formula, space group, system, method, remark, ionization potential (IP) [eV]
InGa3Se4, Cm, "sheet, 1 layer", r²SCAN+D3(BJ), doubtful, 6.15
CsO3, P21/c, "(001) slab, 7.7 Å film", hybrid DFT (HSE06), doubtful: this k-mesh is coarse for a metal, 4.59